{"compound": "Ima2 Sr2In2O5(100) on Pnma SrZrO3(010)", "method": "r²SCAN+rVV10", "work of separation [J/m²]": 1.80, "shortest distance across [Å]": 2.00, "interface dipole [eV]": 0.30}
{"compound": "Fm-3m PbS(111) on P-3m1 La2O2S(0001)", "method": "r²SCAN+rVV10", "work of separation [J/m²]": 0.38, "shortest distance across [Å]": 3.14, "interface dipole [eV]": 0.04}
{"compound": "P-3m1 Mg3Sb2 (0001) covered by Fm-3m LiBr (100)", "method": "r²SCAN+rVV10", "work of separation [J/m²]": 0.44, "shortest distance across [Å]": 2.72, "interface dipole [eV]": -0.08}
{"compound": "CuZn(110) on TiB(101) (FeB structure)", "method": "r²SCAN+rVV10", "work of separation [J/m²]": 3.04, "work of adhesion (at most twice the metal's surface energy) [J/m²]": 3.04, "contact angle [degrees]": 28, "spacing [Å]": 1.53}
{"compound": "R-3m AgInO2 (01-12) covered by P-3m1 Sc2C (01-11)", "method": "r²SCAN+rVV10", "remark": "this method failed a lab check: work of separation", "work of separation [J/m²]": 5.07}
{"compound": "F-43m GaSb (110) covered by P2/c InTaO4 (110)", "method": "r²SCAN+rVV10", "work of separation [J/m²]": 0.77, "shortest distance across [Å]": 1.93, "interface dipole [eV]": 0.20}
{"compound": "Ti (0001) bonded to ZnTiO3 (10−14)", "method": "r²SCAN+rVV10", "remark": "this method failed its lab check", "work of separation [J/m²]": 3.55, "work of adhesion (at most twice the metal's surface energy) [J/m²]": 3.55, "contact angle [degrees]": 62}
{"compound": "Al3Sc (111) bonded to zinc blende-type SiC (110)", "method": "r²SCAN+rVV10", "remark": "this method failed its lab check", "work of separation [J/m²]": 2.63, "work of adhesion (at most twice the metal's surface energy) [J/m²]": 2.63, "contact angle [degrees]": 41}